Calculated properties

Within r2SCAN meta-GGA, CaCu5-type Cu5Eu is found to have a 5d orbital population per Eu atom (occupied states) of 2.1, an occupied Eu 5d band centre relative to EF of -3.21 eV, a 4f orbital population per Eu atom (occupied states) of 6.8, an occupied Eu 4f band centre relative to EF of -0.34 eV, a 3d orbital population per Cu atom (occupied states) of 9.8 and an occupied Cu 3d band centre relative to EF of -3.17 eV. Within r2SCAN meta-GGA, Pb3Pt2RhCe2Ca (space group Amm2, No. 38) is found to have a 5d orbital population per Pt atom (occupied states) of 9.0, an occupied Pt 5d band centre relative to EF of -3.29 eV, a 6s orbital population per Pb atom (occupied states) of 1.6, an occupied Pb 6s band centre relative to EF of -8.95 eV, a 6p orbital population per Pb atom (occupied states) of 2.7 and an occupied Pb 6p band centre relative to EF of -2.59 eV. potassium silver tin chloride (K3Ag2SnCl9) (space group P-3m1, No. 164) was studied in r2SCAN+rVV10, where its 5p orbital population per Sn atom (occupied states) equals 1.8, its 3p orbital population per Cl atom (occupied states) equals 5.6 and its occupied Cl 3p band centre relative to EF equals -3.24 eV. Within r2SCAN+U, yttrium zinc chromium oxide (Y2ZnCrO6) (space group P-1, No. 2) is found to have a 4d orbital population per Y atom (occupied states) of 1.2, a DOS-weighted average of E − E_VBM over occupied Y 4d states of -3.45 eV, a 3d orbital population per Zn atom (occupied states) of 9.9, a DOS-weighted average of E − E_VBM over occupied Zn 3d states of -4.79 eV, a 3d orbital population per Cr atom (occupied states) of 3.9 and a DOS-weighted average of E − E_VBM over occupied Cr 3d states of -3.11 eV. Within r2SCAN+U, Ti2Mn6Ca7SrO23 (space group P1, No. 1) is found to have a 3d orbital population per Mn atom (occupied states) of 4.8, an occupied Mn 3d band centre relative to EF of -4.73 eV, a 3d orbital population per Ti atom (occupied states) of 2.0, an occupied Ti 3d band centre relative to EF of -4.56 eV, a 2p orbital population per O atom (occupied states) of 5.1 and an occupied O 2p band centre relative to EF of -3.49 eV. Within r2SCAN+U, Mn2Ti3VP6O24 (space group P1, No. 1) is found to have a 3d orbital population per Mn atom (occupied states) of 5.1, a DOS-weighted average of E − E_VBM over occupied Mn 3d states of -4.01 eV, a 3d orbital population per Ti atom (occupied states) of 1.9, a DOS-weighted average of E − E_VBM over occupied Ti 3d states of -5.63 eV, a 3d orbital population per V atom (occupied states) of 3.0 and a DOS-weighted average of E − E_VBM over occupied V 3d states of -3.13 eV. C5H13NO (space group P212121) was studied in r2SCAN+rVV10, where its 2p orbital population per N atom (occupied states) equals 4.1 and its DOS-weighted average of E − E_VBM over occupied N 2p states equals -3.80 eV. Within r2SCAN+rVV10, La4N2TeSe2 (space group C2/m, No. 12) is found to have a 5d orbital population per La atom (occupied states) of 1.7, a DOS-weighted average of E − E_VBM over occupied La 5d states of -2.31 eV, a 4f orbital population per La atom (occupied states) of 0.2, a DOS-weighted average of E − E_VBM over occupied La 4f states of -0.99 eV, a 2p orbital population per N atom (occupied states) of 3.8 and a DOS-weighted average of E − E_VBM over occupied N 2p states of -1.14 eV. C8H8AgF3N4O3S (space group P-1, No. 2) was studied in r2SCAN+rVV10, where its 2p orbital population per N atom (occupied states) equals 3.3, its DOS-weighted average of E − E_VBM over occupied N 2p states equals -5.25 eV, its 1s orbital population per H atom (occupied states) equals 0.6, its DOS-weighted average of E − E_VBM over occupied H 1s states equals -5.63 eV, its 3p orbital population per S atom (occupied states) equals 1.4 and its DOS-weighted average of E − E_VBM over occupied S 3p states equals -6.91 eV. Within r2SCAN+rVV10, bismuth zirconium sulfide (Bi2ZrS5) (space group Cmcm, No. 63) is found to have a 6s orbital population per Bi atom (occupied states) of 1.9, a DOS-weighted average of E − E_VBM over occupied Bi 6s states of -10.10 eV, a 6p orbital population per Bi atom (occupied states) of 2.1, a 4d orbital population per Zr atom (occupied states) of 2.6, a 3p orbital population per S atom (occupied states) of 4.7 and a DOS-weighted average of E − E_VBM over occupied S 3p states of -2.46 eV. barium thorium sulfide (Ba2ThS6) (space group P4_2/nmc, No. 137) was studied in r2SCAN+rVV10, where its 5p orbital population per Ba atom (occupied states) equals 6.0, its DOS-weighted average of E − E_VBM over occupied Ba 5p states equals -12.46 eV, its 6d orbital population per Th atom (occupied states) equals 2.4, its 5f orbital population per Th atom (occupied states) equals 0.7, its DOS-weighted average of E − E_VBM over occupied Th 5f states equals -1.54 eV and its 3p orbital population per S atom (occupied states) equals 4.7. Pb3P6O6N8 (space group P-3) was studied in r2SCAN meta-GGA, where its 6s orbital population per Pb atom (occupied states) equals 2.0, its DOS-weighted average of E − E_VBM over occupied Pb 6s states equals -6.17 eV, its 6p orbital population per Pb atom (occupied states) equals 0.8, its DOS-weighted average of E − E_VBM over occupied Pb 6p states equals -4.06 eV, its 3p orbital population per P atom (occupied states) equals 1.3 and its DOS-weighted average of E − E_VBM over occupied P 3p states equals -6.82 eV.